Simulation summary

According to HSE06, a Ga atom (bonded to 1 O at 1.84 Å and 3 N at 1.94 Å; bonded to the added O; 1.1 Å into the Al0.25Ga0.75N from the interface at the Ga face (0001) of Al0.25Ga0.75N) at a Ga dangling bond (backed by three N) with added OH (charge 0; 0.3 Å into the amorphous Al2O3 from the interface at the Ga face (0001) of Al0.25Ga0.75N) in a stack of Al2O3 on Al0.25Ga0.75N(0001) (remark: one small model of the interface; the glass has partly ordered) has an intrinsic-atomic-orbital (IAO) charge of Ga (ground state) of 0.94 e.

At the HSE06 level, a Ga atom (bonded to 3 O at 1.85 to 1.94 Å and 2 Zn at 2.74 to 2.79 Å; 1.6 Å from the defect's centre; 2.8 Å into the amorphous InGaZnO4 from the interface) at an O vacancy (charge 0; 2.2 Å into the amorphous InGaZnO4 from the interface) in a stack of amorphous SiO₂/amorphous InGaZnO₄ heterostructure (remark: one small model of the interface) shows an intrinsic-atomic-orbital (IAO) charge of Ga (ground state) of 0.40 e.